First-principles data

With PBEsol, we obtain for La3In3Sc2O12 [R3] an electron effective mass of 0.44 m_e.
With r²SCAN, we obtain for Sr2AuSb [Fm-3m] a lattice constant a of 7.882 Å.
Calculations on Sn-site Si (Si_{Sn}) in cubic BaSnO3 (1 in 8) with mBEEF (remark: doubtful: it includes the strain energy of another functional's geometry) yield a substitution energy of -1.0 eV.
Calculations on V15W [Cmmm] with AM05 yield a density of states within about 0.4 eV of the Fermi level of 1.601 states/eV per atom.
With HSEsol, we obtain for the (11-20) surface of Ge4S2SeTe [R3m] (7.8 Å film) a calculated band gap of 1.5 eV.
With PET-OMat-S (machine-learned potential), we obtain for HfTiMo2N4 [C2/m] a bulk modulus of 276 GPa.
Calculations on Ti4Ag3 [I4/mmm] with r²SCAN+rVV10 yield a formation energy of -0.1 eV/atom.
With r²SCAN, we obtain for a neutral O vacancy (next to 6 Zn) in MgZn5O6 [C2/m] (36-atom cell, from the pure elements) a formation energy of 4.7 eV.
With r²SCAN+D3(BJ)-ATM, we obtain for La3InGe [Fmmm] a density of states within about 0.2 eV of the Fermi level of 0.727 states/eV per atom.
With r²SCAN, we obtain for a neutral B interstitial defect (B_{i}) in Ti6NO [P-31c] (64-atom cell) a density of states within about 0.4 eV of the Fermi level of 0.617 states/eV per atom.
Calculations on Ba4In2Te3Se5 [P1] with HSE06 (remark: doubtful: it includes the strain energy of another functional's geometry) yield an energy of mixing from Ba2InTe4 and Ba2InSe4 in the P21/m structure of 10.91 meV/atom.
Calculations on the (0 1 0) surface of Sr3ZnIn [Cmcm] (10.8 Å film) with PBEsol yield a surface energy of 0.3 J/m2.
With PBEsol, we obtain for CaMg3Mo4O16 [C2] an electron effective mass of 3.47 m_e.
With HSE06, we obtain for the (0 1 0) surface of Rb2HOCl [P21/m] (8.8 Å film) a calculated band gap of 4.7 eV.
With CHGNet 0.3.0 (machine-learned potential), we obtain for Zr3ZnN [Cmcm] a volume of 18 Å³/atom.
Calculations on Co-site Fe (Fe_{Co}) (site 2 of 2) in MoCo6Al [P-6m2] (1 in 18) with PET-OMat-S (machine-learned potential) yield a substitution energy of 0.1 eV.